Computed values

Formula; Space group; Theory; Result
hexagonal V2Fe5; P6/mmm, hexagonal; r2SCAN; computed energy gap 0.00 eV
orthorhombic Ca2OsSi2; Immm, orthorhombic; r2SCAN; V/N 20.0 Å³/atom